beta-CSi, interstitial manganese atom (Mn_i) / DD-RSH-CAM (remark: this charge state isn't settled) / nearest-neighbor Mn-C distance (charge state +2) 1.96 Å